Crystal & Space group & Case & Functional & Result \\
\hline
cubic AlSr$_{3}$O & Pm$\bar{3}$m & neutral vacant O site, periodic cell with 40 atoms & PBEsol & density of states within about 0.4 eV of the Fermi level 0.731 states/eV per atom \\
rhombohedral Ti$_{2}$MgC & R$\bar{3}$m & - & BLYP & density of states within about 0.4 eV of the Fermi level 0.634 states/eV per atom \\
rhombohedral BiLa$_{3}$O & R$\bar{3}$m & N atom occupying an O lattice site, site fraction 1/9 & HSE06 & density of states within about 0.4 eV of the Fermi level 0.846 states/eV per atom \\
cubic CuCo$_{4}$Ta & F$\bar{4}$3m & - & LDA & density of states within about 0.4 eV of the Fermi level 1.368 states/eV per atom; spin polarisation near the Fermi level -36.57 %; largest spin moment on one atom 0.595 μB \\
SrPtCuAs2 & P4/nmm & neutral Cu vacancy, 30-atom cell & r2SCAN+SOC & density of states within about 0.4 eV of the Fermi level 0.311 states/eV per atom \\
orthorhombic CoHf$_{2}$Ge$_{2}$ & Cmmm & Ni atom occupying a Co lattice site, site fraction 1/6 & r2SCAN & density of states within about 0.4 eV of the Fermi level 0.431 states/eV per atom \\
BiRu2AlO6 & R3 & - & LDA & density of states within about 0.4 eV of the Fermi level 0.603 states/eV per atom; spin polarisation near the Fermi level -32.66 %; largest spin moment on one atom 0.744 μB \\
tetragonal Pd$_{9}$Mg$_{2}$Ca & P4/mmm & Pt atom occupying a Pd lattice site (site 3 of 4), site fraction 1/18 & r2SCAN & density of states within about 0.4 eV of the Fermi level 0.769 states/eV per atom \\